Simulation summary

compound	system	theory	remark	result
first transition state in the aqueous cleavage of the Si-Si bond of Si(OH)2-Si on an edge of a ten-atom cage cut from silicon and capped with H, as on a (100) face (a cluster model of silicon) by HF2⁻	3 further explicit waters, etchant at 1 mol/L, associative path; at this point: Si-F forms and H transfer	B3LYP-D4/C-PCM	-	Si-Si distance (bond to the leaving group) 2.396 Å; magnitude of the imaginary frequency 178 cm-1; Si-F distance (forming bond) 2.203 Å; angle between the forming bond and the bond to the leaving group 173 degrees
second transition state in the aqueous oxidation of the Si-Si bond of SiH(SiH3)(OH)-SiH3 (a cluster model of silicon) by peracetic acid	3 further explicit waters, etchant at 1 mol/L, multistep oxidation; at this point: Si-O forms, Si-Si breaks and O-O breaks	B3LYP-D4/C-PCM	-	Si-Si distance (bond to the leaving group) 2.421 Å; magnitude of the imaginary frequency 404 cm-1
the first transition state in the aqueous oxidation of the Si-Si bond of SiH2-SiH2 in the ring SiH2(SiH2)5 (a cluster model of amorphous silicon) by HO2⁻	3 further explicit waters, etchant at 1 mol/L, multistep oxidation; at this point: Si-O forms	B3LYP-D4/C-PCM	-	Si-Si distance (bond to the leaving group) 2.343 Å; magnitude of the imaginary frequency 38 cm-1; Si-O distance (forming bond) 2.501 Å; angle between the forming bond and the bond to the leaving group 80 degrees
intermediate in the aqueous oxidation of the Si-Si bond of Si(OH)-Si across the dimer of a nine-atom cage cut from Si(100) and capped with H (a cluster model of silicon) by peracetic acid	3 further explicit waters, etchant at 1 mol/L, multistep oxidation; at this point: adduct	B3LYP-D4/C-PCM	-	Si-Si distance (bond to the leaving group) 2.385 Å
gaseous Si(SiMe3)(NMe2)3	-	PBE0-D3(BJ)	-	Si-Si distance (centre to ligand) 2.360 Å; Si-N distance (centre to ligand) 1.726 Å; intrinsic atomic orbital charge on the central Si 1.14 e
second intermediate in the aqueous cleavage of the Si-Si bond of SiH2(OH)-SiH2SiH3 (a cluster model of silicon) by HF2⁻	3 further explicit waters, etchant at 1 mol/L, associative path; at this point: with the bond broken and a new group on the center	B3LYP-D4/C-PCM	-	Si-Si distance (bond to the leaving group) 4.717 Å; Si-F distance (new bond) 1.630 Å; angle between the new bond and the bond to the leaving group 145 degrees
the first intermediate in the aqueous cleavage of the Si-Si bond of Si(GeH3)2(OH)-SiH3 (a cluster model of SiGe) by F⁻	3 further explicit waters, etchant at 1 mol/L, associative path; at this point: adduct	B3LYP-D4/C-PCM	-	Si-Si distance (bond to the leaving group) 2.350 Å; Si-F distance (new bond) 1.805 Å; angle between the new bond and the bond to the leaving group 92 degrees
second transition state in the aqueous cleavage of the Si-Si bond of Si(SiH3)F2-SiH3 (a cluster model of silicon) by HCl	3 further explicit waters, etchant at 1 mol/L, its parts already together, associative path; at this point: Si-Si breaks and 2 H transfers	B3LYP-D4/C-PCM	-	Si-Si distance (bond to the leaving group) 3.661 Å; magnitude of the imaginary frequency 352 cm-1
first intermediate in the aqueous cleavage of the Si-Si bond of Si(OSiH3)3-SiH3 (a cluster model of silicon under its native oxide) by water	3 further explicit waters, in pure water, associative path; at this point: adduct	B3LYP-D4/C-PCM	-	Si-Si distance (bond to the leaving group) 2.350 Å
the first intermediate in the aqueous cleavage of the Si-Si bond of Si(SiH3)2(OH)-SiH3 (a cluster model of silicon) by F⁻ with NH4⁺	3 further explicit waters, etchant at 1 mol/L, its parts already together, associative path; at this point: adduct	B3LYP-D4/C-PCM	-	Si-Si distance (bond to the leaving group) 2.342 Å; Si-F distance (new bond) 2.277 Å; angle between the new bond and the bond to the leaving group 77 degrees
second intermediate in the aqueous cleavage of the Si-Si bond of Si(OH)3-SiH3 (a cluster model of silicon) by NH2O⁻	3 further explicit waters, etchant at 1 mol/L, associative path; at this point: with the bond broken and a new group on the center	B3LYP-D4/C-PCM	-	Si-Si distance (bond to the leaving group) 4.110 Å
gaseous Si(SiCl3)⁻	triplet, anion of: (trichlorosilyl)silicon	ωB97X-D3(BJ)	-	Si-Si distance 2.283 Å
first transition state in the aqueous oxidation of the Si-Si bond of SiH2(OH)-SiH(SiH3)2 (a cluster model of silicon) by peracetic acid	3 further explicit waters, etchant at 1 mol/L, multistep oxidation; at this point: Si-O forms and H transfer	B3LYP-D4/C-PCM	-	Si-Si distance (bond to the leaving group) 2.349 Å; magnitude of the imaginary frequency 146 cm-1; Si-O distance (forming bond) 2.205 Å; angle between the forming bond and the bond to the leaving group 86 degrees
transition state in the aqueous oxidation of the Si-Si bond of SiH3-SiH3 (a cluster model of silicon) by H2SO5	3 further explicit waters, etchant at 1 mol/L, its parts already together, one-step oxidation; at this point: 2 Si-O bonds form, Si-Si breaks, O-O breaks and 2 H transfers	B3LYP-D4/C-PCM	-	Si-Si distance (bond to the leaving group) 2.445 Å; magnitude of the imaginary frequency 586 cm-1; Si-O distance (forming bond) 2.042 Å; angle between the forming bond and the bond to the leaving group 71 degrees
intermediate structure in the gas-phase conversion of Co(CO)2(NO) and Si2H6 into Co(SiH3)2(CO)2(NO) by oxidative addition	singlet, with both the old and the new bonds	ωB97X-D3(BJ)	spin-contaminated	Si-Si distance (bond that the reaction breaks) 2.76 Å; Si-Si Mayer bond order (bond that the reaction breaks) 0.32; Co-Si distance (shorter bond that the reaction forms) 2.31 Å; Co-Si Mayer bond order (shorter bond that the reaction forms) 0.66; Co-Si distance (longer bond that the reaction forms) 2.32 Å; Co-Si Mayer bond order (longer bond that the reaction forms) 0.67
second intermediate in the aqueous cleavage of the Si-Si bond of SiH(NH2)2-SiH3 (a cluster model of silicon-rich nitride) by OH⁻	3 further explicit waters, etchant at 1 mol/L, associative path; at this point: with the bond broken and a new group on the center	B3LYP-D4/C-PCM	-	Si-Si distance (bond to the leaving group) 4.234 Å; Si-O distance (new bond) 1.643 Å; angle between the new bond and the bond to the leaving group 46 degrees